Calculations on the Al$_{\mathrm{Si}}$–P$_{\mathrm{Si}}$ pair in hafnon (HfSiO$_4$) (charge +1, spin 1/2, about Cs symmetry, nucleus: Hf with 8 O at 2.06 to 2.29 Å, 2.2 Å from the atom with the most spin) with PBEsol on HSE06 geometries yield a local spin population from Voronoi analysis of -0.007 electrons.

Calculations on interstitial oxygen in amorphous gallium zinc oxide (Ga:Zn = 1:2) (site stable as a peroxide at charge 0, O coordinated by Ga (1.94 Å) and Ga (1.94 Å), its partner O by Zn (2.05 Å) and Zn (2.06 Å), with E$_F$ at the CBM and the chemical potential taken from ½O$_2$) with HSE06 (relaxed in HSE06) (remark: a learned potential made the glass; not checked against measurements, and a related check on crystals missed; one site in one model) yield an energy required to form the defect in charge state 0 of 1.04 eV and an energy required to form the defect in charge state -1 of -0.45 eV.

Calculations on the elementary step SiH$_3$N(CH$_3$)$_2$* → SiH$_2$N(CH$_3$)$_2$* + H* on the Si termination of Mo$_3$Si(110) at 17.7 nm⁻² Mo precoverage (in-plane cell area 1.35 nm²) with r2SCAN+rVV10//rev-vdW-DF2 (remark: the same calculation in rev-vdW-DF2 missed its lab check on clean surfaces' barriers; the saddle is mainly another motion than the bond's breaking) yield an energy of the activated complex relative to the reactant in the gas phase of -3.53 eV and a ΔE$_{TS}$ relative to the clean surface (gas-phase reference for both) of -1.23 eV.

With PBEsol on rescaled r2SCAN geometries, we obtain for a freestanding 1.24 nm thick membrane with (111) surface orientation, made of NiSi$_2$ (Fm$\bar{3}$m) (12 atomic layers thick, terminated on each side by Si 0.78 Å above the next Ni plane before relaxation, ordered top-side N adsorption at 8×10¹⁴ atoms/cm², [1$\bar{2}$1] transport at 300 K) (remark: not checked against measurements) a width-normalized ballistic conductance at ΔE$_F$ = -0.2 eV of 7.31 G₀/nm, a width-normalized ballistic conductance at ΔE$_F$ = -0.1 eV of 7.11 G₀/nm, a width-normalized ballistic conductance at ΔE$_F$ = +0.1 eV of 7.35 G₀/nm and a width-normalized ballistic conductance at ΔE$_F$ = +0.2 eV of 8.22 G₀/nm.

Calculations on the aqueous cleavage of the B-O bond of BF2-OSi(OH)3 (a cluster model of borosilicate glass) by HF with HCl (3 further explicit waters, etchant at 1 mol/L, its parts already together, associative path) with r2SCAN-D4/SMD//B3LYP-D4 (remark: this method missed its lab check; rough, as its top isn't a saddle) yield a ΔG‡(25 °C, largest rise from reactants or any earlier minimum) of 69.5 kJ/mol and a lg(k/s⁻¹) per bond from Eyring theory at 25 °C and c(preassociated etchant) = 1 mol/L of 0.6.

With optB88-vdW on rev-vdW-DF2 geometries, we obtain for an ordered monolayer of the carboxylic acid C5H10O2 (R-COOH → RCOO* + ½ H2, R = butyl) on unmodified NiAl (110) surface (4.33 molecules per square nanometre, with 1 in the computational cell) (remark: this kind of calculation missed its lab check; such changes were mostly too negative; noisy by about 0.05 eV) an overlayer-induced change in work function ΔW of -1.84 eV.

With HSE06 on r2SCAN+rVV10 geometries, we obtain for antipolar orthorhombic (Pbca) Hf0.5Zr0.5O2 with N on 3.12% of the anion sites and compensating vacancies on 1.56% of the O sites (clamped to the polar phase's (111) plane at 0% biaxial strain, in its own lowest orientation, one quasi-random Hf16Zr16O61N2 cell) (remark: not checked against measurements) a relative energy (polar Pca2_1 film = 0) of -6.5 meV per formula unit.

Calculations on the Ti(0001)/w-Al$_{0.86}$Sc$_{0.14}$N(0001)/Ti(0001) junction in short circuit (8-cation-layer film, minority cations ordered in zigzag chains, hcp-Ti electrodes strained to the film lattice, monodomain) with PBEsol on r2SCAN+rVV10 geometries (remark: not checked against measurements; an interface reacted) yield an internal electric field along the film normal (positive along the polarization) of 5.7 MV/cm.

Calculations on a single Nb adatom on clean RuAl(110) with rev-vdW-DF2 (remark: the same calculation in r2SCAN+rVV10 missed its lab check on barriers) yield a lowest hopping diffusion barrier of 1.482 eV.

Calculations on the cleavage of the Si–O bond by HF in water for the Si(OH)$_2$F-OSiH$_3$ cluster model of SiO$_2$ (plus 6 explicit H2O, etchant conc. 1 M, proceeding associatively) with ωB97M-V/C-PCM//B3LYP-D4 (remark: this method missed its lab check; the change with temperature is unreliable) yield a base-10 logarithm of the per-bond Eyring rate in s⁻¹ at 80 °C and an etchant concentration of 1 mol L⁻¹ of 4.4.

With r2SCAN+rVV10 on r2SCAN geometries, we obtain for one impact of a neutral 50 eV Ar atom on Si(100)-(2×1) surface with all dimers doubly occupied by Br (one per dimer atom) (incident at 30° from the normal, on a line that passes 1.73 Å from Br 2.1 Å above the top and 1.54 Å from Si 1.2 Å below the top, slab at 0 K, at the moment of the greatest force on the projectile) (remark: not checked against measurements; one trajectory, not a mean) a system potential energy measured from that of the unperturbed target and the free projectile of 23.03 eV.

Calculations on the aqueous oxidation of the In-P bond of In(OH)2(H2O)-PH2 (a cluster model of InP) by H2O2 (1 further explicit water, etchant at 1 mol/L, multistep oxidation) with ωB97M-V/SMD//B3LYP-D4 (remark: this method missed its lab check; includes the metal's uptake of water; the metal may hold too few waters) yield an electronic complexation energy (reactant complex minus separated reactants) of -65.9 kJ/mol, an electronic energy of the first intermediate relative to the separated reactants (with the bond whole and no new group other than water on the metal after the oxidant has split) of -375.4 kJ/mol, an electronic energy of TS2 (In–O bond formation) relative to separated reactants of -365.1 kJ/mol, an electronic energy of the second intermediate relative to the separated reactants (with the bond whole and a new group other than water on the metal after the oxidant has split) of -377.4 kJ/mol, a relative electronic energy of TS3 (transfer of 2 H, separated reactants = 0) of -338.1 kJ/mol and an electronic energy of the third intermediate relative to the separated reactants (with the bond whole and a new group other than water on the metal after the oxidant has split) of -346.3 kJ/mol.